Calculations on Al$_3$Ga$_3$N$_2$P$_3$As in No. 8 with r2SCAN yield a mean nearest-neighbour (NN) separation for gallium of 2.053 Å and a mean nearest-neighbour (NN) separation for aluminum of 2.071 Å.